Calculated properties

Zn on Si's site next to interstitial Ni in diamond cubic Si (Fd-3m) (charge -1, spin 1/2, about Cs symmetry, nucleus: Ni with 5 Si at 2.30 to 2.34 Å and 1 Zn at 2.38 Å, part of the defect and with the most spin) was studied in r2SCAN on HSE06 geometries (remark: transition-metal guests' couplings missed their lab check; much of the isotropic part may be the PAW potential's error; the orbital term is left out, and may be large), where its isotropic ⁶¹Ni hyperfine coupling a equals 40.9 MHz.